[at 1064 nm, r2SCAN carried to HSE06's gap by Miller's rule] wurtzite GaN in P63mc, wavelength: 1064: max. d_eff (phase-matched, λ = 1064 nm) = 0.00 pm/V, NLO FOM d²/n³ (phase-matched, 1064 nm) = 0.00 pm²/V², powder SHG coefficient at 1064 nm = 1.97 pm/V, d_max at 1064 nm for E(2ω) ∥ E(ω) = 2.99 pm/V
[r2SCAN+rVV10] PdSbAs in Pmn21: compression modulus = 109 GPa